Simulation summary

We ran HSE06 hybrid DFT on substitutional Fe on the Ti site in rhombohedral BaTiO3 (remark: not converged with the cell's size; less sure for a partly filled d or f shell; a charge may not be stable; the carriers may be the host's own; the host's gap is unsure; this method missed its lab check) and found that its ε(+4/+3) − Ev is 0.08 eV and its Ec − ε(+4/+3) is 4.07 eV.

When a Ta interstitial in wurtzite BeO (P6_3mc) is calculated with G₀W₀@r2SCAN + r2SCAN relaxation energies (remark: a lower state may be missing; not converged with the cell's size; spin-orbit coupling matters here, and is left out; less sure for a partly filled d or f shell; a charge may not be stable; an unsure finite-size correction; the host's gap may be too narrow; not checked against measurements), the ε(-3/-5) − Ev is 10.24 eV.

When Ag on Nb's site in ferroelectric LiNbO3 (R3c) is calculated with DD-RSH-CAM (remark: less sure for a partly filled d or f shell), the ε(-2/-3) − Ev is 2.70 eV, the Ec − ε(-2/-3) is 3.49 eV, the ε(-3/-4) − Ev is 3.49 eV and the Ec − ε(-3/-4) is 2.70 eV.

We ran HSE06 hybrid DFT on Sn on C's site next to a vacancy of C in C (Fd-3m) (net spin 1 μB at charge +1 and 2 μB at charge 0) and found that its ε(+1/0) − Ev is 0.65 eV and its Ec − ε(+1/0) is 4.64 eV.

When In on Ge's site in Ge4Se3S (P-1) (an ordered alloy, on the 2i site with 1 S + 2 Se neighbours at a mean 2.53 Å) is calculated with r2SCAN+rVV10 with HSE06 band edges (remark: this method missed its lab check), the ε(0/-1) − Ev is 0.49 eV and the Ec − ε(0/-1) is 0.96 eV.

We ran r2SCAN with HSE06 band edges on substitutional K on the In site in InAlP2 (P-4m2) (remark: a charge may not be stable) and found that its ε(+1/0) − Ev is 0.52 eV, its Ec − ε(+1/0) is 1.75 eV, its ε(0/-1) − Ev is 0.73 eV and its Ec − ε(0/-1) is 1.53 eV.

We ran HSE06 on r2SCAN geometries on an extra La atom in amorphous CaMgSi2O6 (mean over cells' lowest sites) (remark: not checked against measurements; a learned potential made the glass) and found that its ε(+3/+1) − Ev is 4.06 eV.

We ran r2SCAN meta-GGA on Mg on Hf's site next to interstitial H in HfZrO4 (Pc) (net spin 1 μB at charge 0 and 0 μB at charge -1, in a metastable form at charge -1) (remark: one charge is never the lowest (negative U); this method missed its lab check) and found that its ε(0/-1) − Ev is 0.30 eV and its Ec − ε(0/-1) is 4.17 eV.

When an Ag interstitial in cubic SrTiO3 (Pm-3m) is calculated with r2SCAN with HSE06 band edges (remark: a lower state may be missing; less sure for a partly filled d or f shell; the host's gap is unsure), the ε(+3/+2) − Ev is 1.34 eV, the Ec − ε(+3/+2) is 1.99 eV, the ε(+2/+1) − Ev is 1.70 eV and the Ec − ε(+2/+1) is 1.63 eV.

We ran r2SCAN with HSE06 band edges on a Pt interstitial in c-BN (remark: a lower state may be missing; the guest may have taken a host atom's site; not converged with the cell's size; spin-orbit coupling matters here, and is left out; less sure for a partly filled d or f shell; an unsure finite-size correction; the host's gap may be too narrow) and found that its ε(+2/+1) − Ev is 1.75 eV and its Ec − ε(+2/+1) is 4.04 eV.

When an extra Ti atom in amorphous Al2O3 (mean over cells' lowest sites) is calculated with DD-PBE0 on r2SCAN geometries (remark: not checked against measurements; a learned potential made the glass), the ε(+4/+3) − Ev is 2.60 eV and the ε(+3/+2) − Ev is 4.61 eV.

When the Sc-vacancy pair (Sc_Hf–Vac_O) in monoclinic HfO2 (P2_1/c) (at the O site with 4 Hf neighbors (average distance 2.20 Å), spin moment 0 μB in the -1 charge state and 1 μB in the -2 charge state) is calculated with HISS (remark: the pair isn't bound at some charges; this method missed its lab check), the ε(-1/-2) − Ev is 6.33 eV and the Ec − ε(-1/-2) is 0.25 eV.

We ran HSE06 hybrid DFT on a Pd interstitial in Pb2ZrTiO6 (R3m) (remark: a lower state may be missing; less sure for a partly filled d or f shell; a charge may not be stable; the host's gap is unsure; this method missed its lab check) and found that its ε(+4/+3) − Ev is 0.77 eV, its Ec − ε(+4/+3) is 3.15 eV, its ε(+3/+2) − Ev is 0.92 eV and its Ec − ε(+3/+2) is 3.00 eV.

We ran HSE06 hybrid DFT on Se on O's site in rhombohedral YOF (R-3m) (remark: the host's gap may be too narrow) and found that its ε(+4/+2) − Ev is 1.69 eV, its Ec − ε(+4/+2) is 4.95 eV, its ε(+2/0) − Ev is 2.13 eV and its Ec − ε(+2/0) is 4.51 eV.

When an excess Mo atom in non-crystalline AlN (most stable site in each amorphous cell, cell-averaged) is calculated with r2SCAN meta-GGA (remark: not checked against measurements; a learned potential made the glass), the ε(+2/+1) − Ev is 0.92 eV and the ε(+1/0) − Ev is 1.76 eV.

When substitutional Li on the Mo site in hexagonal MoTe2 is calculated with r2SCAN+rVV10 with HSE06 band edges (remark: a charge may not be stable), the ε(-1/-2) − Ev is 0.90 eV, the Ec − ε(-1/-2) is 0.29 eV, the ε(-2/-3) − Ev is 1.04 eV and the Ec − ε(-2/-3) is 0.14 eV.

We ran DD-r2SCAN on substitutional Cr on the Ge site in rutile GeO2 (P4_2/mnm) (total spin moment of 2 μB in the 0 charge state and 3 μB in the -1 charge state) and found that its ε(0/-1) − Ev is 1.74 eV and its Ec − ε(0/-1) is 3.26 eV.

When Sb on B's site in cubic BAs (F-43m) (in its lowest form at each charge) is calculated with HSE06 hybrid DFT (remark: not checked against measurements), the ε(+1/0) − Ev is 1.32 eV, the dε(+1/0)/dP, referenced to the VBM is -3 meV/GPa and the pressure coefficient of the depth of the (+1/0) charge transition level below the conduction band edge is -4 meV/GPa.

When interstitial Ir in OH-containing a-SiO2 at one OH group per six Si (most stable site in each amorphous cell, cell-averaged) is calculated with r2SCAN meta-GGA (remark: not checked against measurements; the glass is a bond-switching model), the ε(+2/+1) − Ev is 0.96 eV, the ε(+1/0) − Ev is 2.43 eV and the ε(0/-1) − Ev is 3.88 eV.

When interstitial C in Al8SbAs7 (F-43m) (an ordered alloy) is calculated with G₀W₀@r2SCAN + r2SCAN relaxation energies (remark: a charge may not be stable; a lower state may be missing; not converged with the cell's size; not checked against measurements), the ε(-1/-2) − Ev is 1.80 eV.

We ran r2SCAN with HSE06 band edges on an Ar interstitial in MgZn3Se4 (P-43m) (alloy with ordered site occupancies) (remark: the carriers may be the host's own; a lower state may be missing; the guest may have taken a host atom's site; the host's gap may be too narrow) and found that its ε(+2/0) − Ev is 0.69 eV and its Ec − ε(+2/0) is 1.95 eV.

When the Na-vacancy pair (Na_Zn–Vac_O) in wurtzite ZnO (P6_3mc) (total spin moment of 0 μB in the +1 charge state and 1 μB in the 0 charge state) is calculated with DD-r2SCAN (remark: one charge is never the lowest (negative U)), the ε(+1/0) − Ev is 2.85 eV and the Ec − ε(+1/0) is 0.50 eV.

When an extra Mg atom in borophosphosilicate glass with three B and two P to 14 Si (mean over cells' lowest sites) is calculated with HSE06 on r2SCAN geometries (remark: not checked against measurements; the glass is a bond-switching model), the ε(+2/0) − Ev is 3.60 eV.

When the C-vacancy pair (C_N–Vac_N) in β-Si3N4 (3-fold Si-coordinated N site (mean distance 1.73 Å) and 3-fold Si-coordinated N site (mean distance 1.74 Å), total magnetic moment 0 μB for q = 0 and 1 μB for q = -1) is calculated with DD-r2SCAN, the ε(0/-1) − Ev is 4.06 eV and the Ec − ε(0/-1) is 2.89 eV.